DFT results

1. thortveitite-type Cd2As2O7 [C2/m]: HSE06 computed band-gap energy 3.7 eV
2. zircon-type ScAsO4 [I41/amd]: DD-r2SCANH with spin-orbit coupling computed band-gap energy 7.3 eV
3. wolframite-type InVO4 [P2/c]: G0W0 with spin-orbit coupling computed band-gap energy 3.0 eV
4. Mg2ZnO3 [No. 164]: r2SCANh computed band-gap energy 4.9 eV